DFT results

[DFT (PBE)] KRbMg4As2S2 [C222]: average nearest-neighbor distance around K (CN = 4) = 3.257 Å